DFT results

Q: What does SevenNet-0 (machine-learned potential) give for Hf$_{2}$SiGeO$_{8}$ [P$\bar{1}$]?
A: The polycrystalline transverse sound velocity is 3.728 km s⁻¹ and the Debye temperature Θ$_{D}$ from the average sound velocity is 562.2 K.

Q: What does PBEsol give for neutral Vac$_\text{C}$ (next to 4 Ti and 2 V) in TiVC$_{2}$ [P4/mmm] (32-atom supercell)?
A: The mean radial shift ⟨Δr⟩ of the defect's first neighbours (negative if inward) is 0.086 Å and the greatest distance moved by any host atom is 0.146 Å.